Calculated properties

interstitial oxygen at the coincidence interface joining the (110) face of tetragonal MoSi2 to the tantalum-terminated (0001) face of TaN in the WC structure, one solute atom per 0.71 nm², matched at 4:9 surface cells, rotated by 0.1°, TaN strained by 2.8% and 2.5% / RPBE (remark: not checked against measurements; an idealized interface, with no sites tried inside the TaN) / ground-state-site segregation energy from an interstitial site in bulk MoSi2 (negative if energetically favourable) -3.94 eV